Simulation summary

compound; symmetry; system; method; remark; result
Y2ScIrIn3Sn2; #38; -; PBEsol; -; volume 22.8 Å³ per atom
Lu2S2Te; P-3m1; -; PET-OMat-S (machine-learned potential); -; volume 25.3 Å³ per atom
Fe3PtNi12; #123; -; PET-OMat-S (machine-learned potential); without LO-TO splitting; top optical phonon 277 cm⁻¹
MgSiO3 post-perovskite; Cmcm; -; LAK; -; median energy of the optical transitions 14.77 eV
VFeCoRh; #47; -; WC; -; net moment 0.30 μB per atom
Zn2Zr3O8; #12; -; PBEsol; -; mean electron mass 0.68 electron masses
MnSnGe; I4mm; -; r2SCAN; -; computed band gap 0.00 eV
MnCo2PdNi4; #115; -; optPBE-vdW; -; "density of states within about 0.2 eV of the Fermi level 1.404 states/eV per atom; spin polarisation near the Fermi level -38.97 %; largest spin moment on one atom 2.943 μB"
SrSc2S4; #97; keeping the SrAl2S4 lattice; HSE06; -; "computed smallest direct gap 2.558 eV; elastic constant C11 67.68 GPa; elastic constant C12 17.12 GPa; elastic constant C13 36.96 GPa; elastic constant C33 164.8 GPa; elastic constant C44 -26.42 GPa"
NbC2; P6/mmm; on the lattice of NbB2; r2SCAN; -; "mean distance to the nearest neighbour 2.008 Å; mean distance from the C site to its 3 nearest neighbours 1.791 Å"
WTa5Al2; #115; -; HSE06; -; density of states within about 0.2 eV of the Fermi level 1.077 states/eV per atom
SbAlCl6; #12; -; rev-vdW-DF2; -; energy of formation -1.33 eV per atom
AgCuSeO4; #82; -; PBEsol; -; "reflectance at 589 nm 12.35 %; refractive index at 589 nm 1.966; extinction coefficient at 589 nm 0.419; refractive index at 193 nm 1.694; extinction coefficient at 193 nm 0.936"
Rb2CaMgSb2; #115; keeping the Rb2CaMgBi2 lattice; PET-OMat-S+D3(BJ) (machine-learned potential); -; "elastic constant C44 9.11 GPa; Poisson's ratio (Hill average) 0.221; longitudinal speed of sound in a polycrystal 3.021 km/s; transverse speed of sound in a polycrystal 1.809 km/s; elastic Debye temperature 177.2 K"
Hf3InC; #63; -; HSE06; -; computed band gap 0.00 eV
WZrSe3Te; P-3m1; -; rev-vdW-DF2; -; volume 24.0 Å³ per atom
Mn2CoZn; #216; -; LDA; "not the ground state; doubtful"; largest spin moment on one atom 2.133 μB
Mn5Ga2Ge; I-4m2; -1% biaxial strain in the (001) plane; PBEsol; not the ground state; strain normal to the (001) plane 1.432 %
Lu2Co3NiSi4; #72; Ibam site ordering, fraction of unlike pairs = 50%; PBEsol; -; energy of formation -0.87 eV per atom
In7PAs4Sb2; #160; (10-10) in-plane biaxial strain of +1.5%; PBEsol; -; "energy relative to the unstrained cell 3.589 meV/atom; mean in-plane stress, positive in tension 1.337 GPa"
Sr2Zn3Ga4Si; #115; (001) in-plane biaxial strain of -0.8%; PBEsol; -; mean in-plane stress, positive in tension -0.772 GPa
HfSeBr2; R3m; -; r2SCAN; -; volume 31.0 Å³ per atom
Fe3GaCd2; #123; -; r2SCAN; -; "density of states within about 0.2 eV of the Fermi level 0.460 states/eV per atom; spin polarisation near the Fermi level -43.29 %; largest spin moment on one atom 3.011 μB; orbital moment of the most magnetic element 0.052 μB"
ordered GaTe0.5S0.5; #160; -2% [1-100] uniaxial strain; PBEsol+D3(BJ); -; "energy relative to the unstrained cell 2.554 meV/atom; uniaxial stress, positive in tension -1.616 GPa"